Computed values

## Au2PdSn4 (space group C2/m)
r2SCAN+D3(BJ)-ATM results
calculated E_g: 0.00 eV

## Ag4Pt5 (space group I4/mmm)
HSE06 results
calculated E_g: 0.00 eV

## S3TeTi2 (space group Pm)
HSE06+D3(BJ) results
calculated E_g: 0.00 eV

## Ba2AgHg3Ga6 (space group P-6m2)
HSE12s results
calculated E_g: 0.00 eV

## GaPtSr (11-20) (space group P-6m2), 8.6 Å film
PBEsol results
calculated E_g: 0.00 eV

## Al4AsSb3 (space group P3m1)
HSEsol results
calculated E_g: 0.92 eV

## Ga5InSSe5 (space group Cm), 2D form, 1 layer
HISS results
calculated E_g: 3.21 eV

## Co2PtNi2Al5 (space group P4/mmm), (110) surface, 4.0 Å film
HSE06 results
calculated E_g: 0.00 eV

## Ba6PtS5 (010) (space group C2/m), 6.7 Å film
rev-vdW-DF2 results
calculated E_g: 0.64 eV

## CuLaOS (space group R3m)
PBEsol results
calculated E_g: 1.99 eV
measured: CuLaOS (1111): band gap 3.1 eV (p-type)

## Ag4SnSb (space group P4/mmm), (110) surface, 10.5 Å film
LDA results
calculated E_g: 0.00 eV

## AuNiSn6 (10-10) (space group R-3), 9.2 Å film
TM results
calculated E_g: 0.00 eV

## PtSrZn (010) (space group Pnma), 6.7 Å film
HSE06 results
calculated E_g: 0.00 eV

## Au3InSc4 (11-20) (space group R-3m), 12.0 Å film
HSE06 results
calculated E_g: 0.00 eV

## Sc4MoAl3 (space group Fmmm)
HSE06 results
calculated E_g: 0.00 eV

## LuO4W (space group P2/c)
r²SCAN results
calculated E_g: 0.00 eV

## AlN2Ta (11-20) (space group P3m1), 4.7 Å film
HSEsol results
remark: doubtful
calculated E_g: 0.57 eV

## GaTaV (space group Imma)
BEEF-vdW results
calculated E_g: 0.00 eV

## Cd2Mg2SeTe3 (space group Amm2)
r2SCAN0 results
calculated E_g: 3.01 eV

## ZrTa3W8 (space group P3m1)
PBEsol results
calculated E_g: 0.00 eV

## Ir2Mg2Sr, (100) surface slab, about 11 Å thick (on the ordered crystal's own axes), with Ru for the outermost Ir
r²SCAN results
calculated E_g: 0.00 eV

## GaO (gallium(II) oxide) (space group P4_12_12)
HSEsol results
calculated E_g: 4.78 eV

## Mg5Rh4In (space group P4/mmm), (110) surface, 8.8 Å film
HSE06 results
calculated E_g: 0.00 eV

## Ca2CrNbO6 (010) (space group P2_1/c), 8.2 Å film
HSE06 results
remark: not the ground state
calculated E_g: 2.92 eV